{"compound": "SiH4* → SiH3* + H* on Mo(110) already carrying 2.9 × 10¹⁴ (CH3)3CN/cm²", "system": "surface cell area 1.75 nm²", "method": "RPBE//rev-vdW-DF2", "transition-state level on the energy profile, with the gas-phase reactant as zero [eV]": -0.93}
{"compound": "reaction Ru(EtCp)2* → Ru(EtCp)* + (EtCp)* on Ru(0001)", "method": "RPBE//rev-vdW-DF2", "remark": "the path may rise further; only an estimate, as no saddle converged", "transition-state level on the energy profile, with the gas-phase reactant as zero [eV]": 2.59}